Computed values

Task: estimate the r2SCAN meta-GGA result for CuTa3O8 (P21/c).
Answer: rigidity modulus 63 GPa and Young's modulus E 164 GPa

Q: What does r2SCANh give for the gallium thorium nitride GaTh3N5 (P4/ncc, tetragonal)?
A: The formation energy per atom is -1.5 eV atom⁻¹.

Task: estimate the r2SCAN meta-GGA result for P2 S1 Sc2 Y1 (Immm, orthorhombic).
Answer: electrical resistivity due to phonon scattering at 300 K in the direction of highest conductivity, calculated with r²SCAN 14.17 uOhm cm, ρ_max/ρ_min over crystal directions in r2SCAN 1.12, r2SCAN electron-phonon resistivity at 77 K in the Ziman approximation 1.38 uOhm cm, phonon-limited (1/ρ)(dρ/dT) at T = 300 K from r2SCAN 0.399 % per K, r2SCAN Drude scattering time τ at 300 K 17.4 fs and plasma energy ħω_p (r2SCAN) 4.32 eV

Task: estimate the r2SCAN meta-GGA result for an intermetallic LiMg2Ga4(001) slab (I4/mmm, tetragonal).
Answer: surface energy γ 0.7 J/m2

Q: What does r2SCAN meta-GGA give for Ag1 Al1 Cd1 Te4 Zn1 (I-4, tetragonal)?
A: The computed smallest direct band-gap energy Eg,dir is 1.47 eV.

Q: What does optB86b-vdW give for K2N (Fmmm) (remark: the magnetic order is undecided)?
A: The net spin moment is 0.1 μ_B/atom.

Task: estimate the r2SCAN+rVV10 result for the sodium cadmium tin sulfide Na2CdSnS4 (Pmn21, orthorhombic).
Answer: low-frequency dielectric constant 7

Q: What does DD-r2SCANH with spin-orbit coupling give for B4 Ba1 C4 Sr1 (I422, tetragonal)?
A: The minimum direct energy gap less the fundamental gap with the dielectric-dependent hybrid DD-r²SCANH is 0.34 eV.